Calculated properties

Within DFT (PBEsol), Ta4Co7Ni [C2/m, monoclinic] is found to have an average Ni-site bond length (6 nearest neighbors) of 2.347 Å.
Within DFT (PBEsol), MnNiSb6 [C2/m, monoclinic] is found to have an average Ni-site bond length (6 nearest neighbors) of 2.550 Å.
An ultrathin sheet of NiPS3 was studied in DFT (PBEsol) (remark: not the ground state; doubtful), where its average Ni-site bond length (6 nearest neighbors) equals 2.386 Å.
Within DFT (PBE), In3NiSn [Cm, monoclinic] is found to have an average Ni-site bond length (6 nearest neighbors) of 2.631 Å.
Within DFT (PBEsol), Ni2Cu [I4/mmm, tetragonal] (remark: doubtful) is found to have an average Ni-site bond length (6 nearest neighbors) of 2.359 Å.